Task: estimate the r2SCAN+rVV10 result for SiH2Cl2 adsorbed on fluorinated bixbyite In2O3(111) with 10.1 F per nm² (0.56 intact molecules per nm²) (remark: one of several forms of this termination; at best metastable, as a reacted form is lower in r2SCAN+rVV10).
Answer: net Bader charge on the adsorbate 0.14 e and vacuum level shift on adsorption 0.13 eV

Task: estimate the ωB97M-V//ωB97X-D3(BJ) result for gaseous CoCp(PF3) (name: (cyclopentadienyl)(trifluorophosphine)cobalt) (remark: not checked against measurements).
Answer: vertical ionization energy 7.60 eV, adiabatic electron affinity 1.12 eV and anion vertical detachment energy 1.92 eV

Task: estimate the DFT-HSE06 result for a complex of O-site C and Ga-site Ge in beta-gallium(III) oxide (space group C2/m) (lowest-energy configuration for each charge state) (remark: the supercell may bias an open shell's anisotropy; its two charges lie on unlike sites or axes; not checked against measurements).
Answer: transition level above the valence band top at a hydrostatic volume change of -1.5% (0/-1) 3.476 eV, transition level above the valence band top at a hydrostatic volume change of +1.5% (0/-1) 3.326 eV, transition level above the valence band top at -2% biaxial strain in the (001) plane (0/-1) 3.462 eV, transition level above the valence band top at +2% biaxial strain in the (001) plane (0/-1) 3.249 eV, transition level above the valence band top at -1% strain under uniaxial stress along [100] (0/-1) 3.445 eV and transition level above the valence band top at +1% strain under uniaxial stress along [100] (0/-1) 3.354 eV

Q: What does DFT-r2SCAN give for GaN:Sr,Ge (12.5 and 12.5 cat%, respectively), layered hexagonal structure with the layers fixed flat (fully relaxed Ga36Sr6Ge6N48 supercell, one special quasi-random structure) (remark: not checked against measurements)?
A: The energy relative to the wurtzite phase is 432.5 meV per formula unit.

Q: What does harmonic transition-state theory on rev-vdW-DF2 give for the reaction Si2Cl6* → 2 SiCl3* on Ni/Si-terminated NiSi(111) precovered with 1.9 acac per nm² (1.54 nm² cell, acac: acetylacetonate) (remark: this method missed its lab check on clean surfaces' barriers; DFT didn't follow the whole path; may be too fast, as any rise to the separated fragments isn't counted; further bonds break past the saddle)?
A: The log10 of the forward rate constant in s⁻¹ (200 °C) is 0.0, the log10 of the forward rate constant in s⁻¹ (300 °C) is 2.1, the log10 of the forward rate constant in s⁻¹ (400 °C) is 3.6 and the log10 of the reaction probability per collision from the gas (300 °C, if the layer doesn't block it) is -9.8.

Q: What does optB88-vdW//rev-vdW-DF2 give for the reaction SiCl2I* → SiClI* + Cl* on Co/Si-terminated CoSi2(110) (remark: not checked against measurements)?
A: The reaction energy (each species adsorbed separately) is 0.17 eV.

Task: estimate the rev-vdW-DF2 result for the bimolecular surface reaction of PtF6 and Si(CH3)3 adsorbates to PtF5 and SiF(CH3)3 adsorbates on the (111) face of platinum (remark: the saddle is only one stage's, and another may be higher; DFT didn't follow the whole path).
Answer: Pt-F distance in the transition state (breaking bond) 2.10 Å, F-Si distance in the transition state (forming bond) 2.15 Å, magnitude of the transition state's imaginary frequency (rigid slab) 175 cm-1, net Bader charge on the adsorbate in the transition state -0.70 e and zero-point correction to the forward barrier -0.01 eV

Q: What does HSE06 on r2SCAN geometries give for tin on the aluminum sublattice at a threading edge dislocation with b = 1/3⟨11-20⟩ in aluminum nitride (space group P63mc) (Burgers vector 1/3⟨11-20⟩, line along [0001], glide plane (1-100), core structure: 4 ring, one defect per 10.0 Å of line) (remark: the same calculation in r2SCAN missed its lab check in Si; the clean core has a lower form, which was corrected for; the core shifts or is rebuilt, so it depends on the defects' spacing)?
A: The binding energy to the dislocation (positive if they attract, Fermi level 0.5 eV above the valence band) is 1.51 eV and the binding energy to the dislocation (positive if they attract, Fermi level 3.72 eV above the valence band) is 3.40 eV.

Task: estimate the PBEsol ΔSCF on r2SCAN geometries result for a complex of Ga-site Mg and Ga-site Sc in wurtzite gallium(III) nitride (charge -1, atom: Mg with 4 N at 2.03 Å, part of the defect) (remark: such values missed their lab check, which had only other elements; the frozen core may make Mg's shifts 10 to 20% too large).
Answer: core-level Mg 2p binding-energy shift (relative to Mg on Ga's site at charge -1) 0.02 eV

Task: estimate the DD-PBE0 on HSE06 geometries result for La-site Zn in hexagonal lanthana (charge 0, spin 1/2, about Cs symmetry, nucleus: O with 5 La at 2.70 to 2.80 Å and 3 O at 2.97 to 3.11 Å, with the most spin) (remark: a lower, rearranged state exists).
Answer: isotropic ¹⁷O hyperfine coupling a -38.2 MHz, axial ¹⁷O hyperfine coupling b (A∥ = a + 2b) -125 MHz, quadrupole coupling eQVzz/h of ¹⁷O -15.8 MHz and net spin on the atom (in its Voronoi cell) 0.881 electrons

Task: estimate the r2SCAN+rVV10//rev-vdW-DF2 result for Al(N(CH3)2)2(dmap) adsorbed on Al-terminated NiAl(100) (dmap: 1-dimethylamino-2-propoxide) (remark: the same calculation in rev-vdW-DF2 missed its lab check on binding energies).
Answer: harmonic free energy of adsorption at 10 Pa (200 °C) -1.89 eV, harmonic free energy of adsorption at 10 Pa (300 °C) -1.55 eV and harmonic free energy of adsorption at 10 Pa (400 °C) -1.22 eV

Q: What does DFT-r2SCAN give for Li interstitial at the perfect screw dislocation in indium(III) phosphide (space group F-43m) (Burgers vector 1/2⟨110⟩, line along ⟨110⟩, core structure: glide set, reconstructed with a double period, one defect per 16.7 Å of line) (remark: not checked against measurements)?
A: The transition level above the bulk valence band (+1/-1, at the core) is 0.81 eV.

Task: estimate the r2SCAN with a full core hole result for an O atom (of a hydroxyl; neighbours Zn at 2.05 Å (which has 4 O), In at 2.12 Å (5 O); H at 0.967 Å; 0.97 Å from the defect) at interstitial H (charge +1; as a hydroxyl; nearest metals In at 2.5 Å, Zn at 2.6 Å, Zn at 2.8 Å, Ga at 2.9 Å and Zn at 3.2 Å) in amorphous InGaZnO4 of low density (5.53 g/cm³) (1 eV broadening, energy scale calibrated to ZnO's measured peak) (remark: not checked against measurements; a learned potential made the glass).
Answer: peak cross-section of the O K-edge absorption (1st of 4 peaks) 1.34 Mb, peak cross-section of the O K-edge absorption (2nd of 4 peaks) 0.71 Mb, peak cross-section of the O K-edge absorption (3rd of 4 peaks) 0.68 Mb and peak cross-section of the O K-edge absorption (4th of 4 peaks) 0.41 Mb

Q: What does ωB97M-V/SMD//B3LYP-D4 give for the first intermediate in the aqueous cleavage of the Si-O bond of Si(OH)F2-OH by water (helped by H3PO4) (3 further explicit waters, etchant at 1 mol/L, associative path; at this point: adduct)?
A: The Si-O Wiberg bond order (bond to the leaving group) is 0.71, the intrinsic atomic orbital charge on the central Si is 1.99 e and the intrinsic atomic orbital charge on the leaving O is -0.88 e.

Q: What does B2GP-PLYP-D3(BJ)//ωB97X-D3(BJ) give for the gas-phase dissociative electron attachment e⁻ + Hf(OMe)4(OMe2) → Hf(OMe)4⁻ + Me2O (remark: not checked against measurements)?
A: The thermochemical threshold energy at 0 K is 1.34 eV.

Q: What does a mean-field microkinetic model on optB88-vdW//rev-vdW-DF2 (worse than guessing on published processes) give for thermal (plasma-free) ALD of Ru on Ru(10-11), Ru(Me-amd)2(CO)2 + H2 chemistry (doses: 10 Pa for 2 s then 100 Pa for 10 s, with 5 s purges, Me-amd: N,N'-dimethylacetamidinate) (remark: this model missed its lab check; the precursor already loosens a ligand as it lands; the model has no sink for the precursor's carbon, so any that stays limits growth; self-limited growth, with solid C favoured)?
A: The net Ru growth per cycle (200 °C) is 0.78 atoms/nm², the net Ru growth per cycle (300 °C) is 1.8 atoms/nm² and the net Ru growth per cycle (400 °C) is 2.2 atoms/nm².

Q: What does ωB97M-V/SMD//B3LYP-D4 with no outer waters give for the aqueous conversion of [TiF(OH)3(H2O)2]⁻ (distorted octahedral, doublet) to [TiF(OH)3]⁻ (tetrahedral, doublet) (balanced by liquid water) (remark: not checked against measurements)?
A: The standard Gibbs energy change at 25 °C is 6.5 kJ/mol.

Task: estimate the ωB97M-V//ωB97X-D3(BJ) result for the gas-phase dissociative electron attachment e⁻ + MgH(NEt2) → MgH⁻ + NEt2 (remark: not checked against measurements).
Answer: thermochemical threshold energy at 0 K 2.25 eV

Task: estimate the DFT-r2SCAN result for an O atom (bonded to 3 Ga at 1.80 to 1.93 Å) in amorphous In-Ga-O with In:Ga = 1:5 (defect-free, melt-quenched sample 7) (remark: such values missed their lab check; a learned potential made the glass).
Answer: quadrupole coupling C_Q of ¹⁷O 5.59 MHz and field-gradient asymmetry η 0.61

Task: estimate the HISS result for a Si dangling bond (backed by three Si) with added S near the interface of SiO2 on Si0.75Ge0.25(001) strained to Si (at a depth of 0.8 Å in the Si0.75Ge0.25 from interface 2) (remark: one site in one model; a lower structure may be missing; the passivant also bonds to other atoms; the defect moves or rebonds away from this site; its depth differs with its charge; the same calculation in HSE06 missed its lab check).
Answer: transition level above valence band of Si0.75Ge0.25 (+1/-1) 0.99 eV

Task: estimate the DFT-HSE06 result for Hf-site Pd in m-hafnia (charge +1, spin 1/2, about C1 symmetry, nucleus: Hf with 7 O at 2.04 to 2.32 Å, 2.32 Å from the atom with the most spin) (remark: hardly checked against measurements for such a metal; the isotropic part lacks core polarization).
Answer: principal ¹⁷⁷Hf hyperfine value (smallest in size) -11.0 MHz, principal ¹⁷⁷Hf hyperfine value (middle in size) -11.7 MHz and principal ¹⁷⁷Hf hyperfine value (largest in size) -13.2 MHz

Task: estimate the r2SCAN+rVV10 result for tetragonal ZrO2 in P42/nmc with Mg at 3.12% of the cation sites, compensating O vacancies at 1.56% and non-compensating O vacancies at 1.56% of the O sites (fully relaxed Zr31MgO62 supercell, one special quasi-random structure) (remark: this method missed its lab check).
Answer: energy relative to the polar Pca21 phase 11.8 meV per formula unit

Task: estimate the DFT-r2SCAN result for an In atom (bonded to 6 O at 2.05 to 2.37 Å) in a-In–Ga–Zn–O with cation ratio In:Ga:Zn = 2:1:3 (defect-free, melt-quenched sample 6) (remark: such values missed their lab check, which had only other elements; a learned potential made the glass).
Answer: quadrupole coupling C_Q of ¹¹⁵In 256 MHz and field-gradient asymmetry η 0.70

Task: estimate the ωB97M-V/SMD//B3LYP-D4 result for the hydrolysis of the Ge-H bond of GeH2(GeH3)-H (a cluster model of germanium) by water assisted by H3PO4 in aqueous solution (3 more waters included explicitly, 1 mol dm⁻³ etchant, proceeds directly with no adduct) (remark: this method missed its lab check; the change with temperature is unreliable; ωB97M-V's barriers for Ge and SiGe are far above those from measured etch rates).
Answer: Gibbs energy barrier at 80 °C (largest rise from the reactants or any minimum reached first) 165.4 kJ/mol, log10 of the Eyring rate per bond in s⁻¹ (80 °C, 1 mol/L of etchant) -11.6, Gibbs energy barrier at 160 °C (largest rise from the reactants or any minimum reached first) 179.8 kJ/mol and log10 of the Eyring rate per bond in s⁻¹ (160 °C, 1 mol/L of etchant) -8.7

Q: What does HSE06 ΔSCF on r2SCAN+rVV10 geometries give for an O atom (bonded to C, and to Zr of the surface) of intact adsorbed butanal on OH-terminated m-ZrO2(-111) (4.5 bridging OH nm⁻²) (areal coverage of 0.75 per square nanometer) (remark: its lab check passed, but had no case like this; a bond of the surface opens)?
A: The core-level O 1s binding energy (from the vacuum level of the adsorbate-free surface, calibrated to one measured line) is 535.35 eV and the core-level O 1s binding-energy shift (relative to the substrate's own line) is 0.72 eV.

Q: What does DFT-r2SCAN give for a free-standing 0.68 nm thick (100) film of HfN (space group Fm-3m) (3 atomic layers, 300 K, current along [011]) (remark: not checked against measurements)?
A: The ballistic conductance per width is 8.06 G₀/nm, the ballistic conductance per cross-sectional area is 0.924 ×10¹⁵ S/m², the ratio to the bulk's ballistic conductance per area is 0.801 and the ratio to the bulk's conductivity (at the same constant relaxation time) is 0.671.

Task: estimate the rev-vdW-DF2 result for crystalline Pb(C4H10NS)2 in which C4H10NS corresponds to SMILES CN(C)CC[S-] (molecular crystal, space group P212121, 4 formula units per primitive cell, an ordered model of a disordered crystal) (remark: this method missed its lab check on differences between like compounds; this functional's sublimation energies depend on the pseudopotentials).
Answer: static sublimation energy (no vibrations) 128.8 kJ/mol, sublimation enthalpy at 298 K 125.2 kJ/mol, energy to separate the crystal into unrelaxed molecules 136.3 kJ/mol and energy change of a free molecule on relaxing from its shape in the crystal -7.5 kJ/mol

Task: estimate the r2SCAN+rVV10 result for the etch step (*Ge)2(*GeH)Ge(CH3) + H2O(g) → (*Ge)2Ge(CH3)(OH) + *GeH2 (H2O breaking the Ge-Ge dimer bond) on hydrogen-passivated Ge(100)-2×1 surface with one hydrogen atom on each dimer atom (in-plane cell area of 1.28 nm²).
Answer: length of the new Ge-O bond in the product 1.82 Å and length of the new Ge-H bond in the product 1.53 Å

Q: What does r2SCAN+rVV10 give for wurtzite AlN alloyed with Zn and Ti at 16.7% and 16.7% of the cation sites, respectively (ε = -1% (biaxial), (0001) film, Al32Zn8Ti8N48 SQS supercell, collective wurtzite-to-wurtzite inversion via the layered-hexagonal geometry)?
A: The mean travel of the anions relative to the cations is 1.219 Å and the effective charge of an anion over its travel is -2.95 e.

Task: estimate the HSE06 on r2SCAN geometries result for beryllium interstitial at the 90° Shockley partial in silicon (space group Fd-3m) (Burgers vector 1/6⟨112⟩, line along ⟨110⟩, glide plane (111), core structure: glide set, with the double-period reconstruction, one defect per 15.4 Å of line) (remark: not checked against measurements).
Answer: most stable charge state (at the core, Fermi level at mid-gap) 0.00 e, most stable charge state (in the bulk, Fermi level at mid-gap) 1 e, transition level above the bulk valence band (+2/0, at the core) 0.44 eV, transition level above the bulk valence band (+2/+1, in the bulk) 0.42 eV and transition level above the bulk valence band (+1/0, in the bulk) 0.89 eV

Task: estimate the DFT-HSE06 result for a Si vacancy near the interface of SiO2 on the polar faces of 4H-SiC (model 3) (3.2 Å into the 4H-SiC from interface 1, the Si face, (0001), of 4H-SiC against SiO2, at a site bonded to 4 C, Fermi level at the VBM of 4H-SiC, against Si) (remark: one site in one model; not checked against measurements).
Answer: formation energy (charge -1) 9.15 eV, formation energy (charge -2) 11.12 eV, formation energy (charge -3) 13.92 eV and formation energy (charge -4) 17.22 eV

Q: What does TASK give for N on O's site near the interface of amorphous HfO2 on amorphous In3GaZn2O8 (2.6 Å into the amorphous In3GaZn2O8 from interface 1, at a site bonded to 3 In + 1 Zn) (remark: one site in one model; includes a wider rearrangement of the stack; the same calculation in HSE06 missed its lab check)?
A: The effective correlation energy U (charge +1) is -0.58 eV and the effective correlation energy U (charge 0) is 0.26 eV.